MgPb3 (Pm-3m) was studied in PET-OMat-S (machine-learned potential), where its cell volume per atom equals 29.7 Å3/atom.
PtCoW2P2 (Pmn2_1, orthorhombic) (-1.5% biaxial strain in the (001) plane) was studied in PET-MAD-S 1.6 (machine-learned potential), where its cell volume per atom equals 13.1 Å3/atom.
Within WC, NiPd3Co4 (Amm2, orthorhombic) is found to have a net magnetic moment μ of 1.09 μB per atom.
In2CuGeO6 (P-6m2, hexagonal) (-1.5% biaxial strain in the (11-20) plane) was studied in LDA, where its N(E) within ~0.2 eV of EF equals 0.202 states/eV per atom, its strain energy Es equals 4.965 meV/atom and its ⟨σ∥⟩ (tension positive) equals 1.071 GPa.
Sb2V4O11 (C2/m, monoclinic) was studied in PBE+U, where its cell volume per atom equals 12.2 Å3/atom.
SnZnO2 (P4mm, tetragonal) was studied in LDA, where its formation enthalpy equals -1.40 eV/atom.
AlTi4GeC2 (P-6m2, hexagonal) was studied in PET-OMat-S (machine-learned potential), where its VRH shear modulus G equals 109.3 GPa, its modulus of elasticity (Hill average) equals 261.5 GPa, its C11 equals 288.7 GPa, its C12 equals 82.09 GPa, its C13 equals 62.98 GPa and its C33 equals 298.6 GPa.
Within PBEsol, Al3Sc2Y3N8 (Cm, monoclinic) (remark: doubtful) is found to have a mh* (harmonic average over directions) of 0.811 mₑ.
MoSeTe (P-6m2, hexagonal) was studied in PET-OMat-S+D3(BJ) (machine-learned potential), where its cell volume per atom equals 21.8 Å3/atom.
Ni2Pd5Co3 (P3m1, trigonal) (at 7.5 GPa) was studied in PBE, where its cell length a equals 2.653 Å, its c-axis length equals 21.09 Å, its density ρ equals 10.67 g/cc, its mean nearest-neighbor separation equals 2.527 Å, its shortest Pd–neighbor distance in the first coordination shell equals 2.575 Å and its largest Pd–ligand distance in the first coordination shell equals 2.813 Å.
Within PBE+U, ZrMnLiF7 (Cmcm, orthorhombic) is found to have a cell volume per atom of 14.8 Å3/atom.
Experiment gives TiO2 (rutile, P42/mnm) a highest zone-centre phonon of 826 cm⁻¹ (single crystal, B2g mode). TiO2 (Fd-3m, cubic) was studied in PBEsol (remark: without LO-TO splitting), where its top zone-centre optical mode equals 990 cm^-1.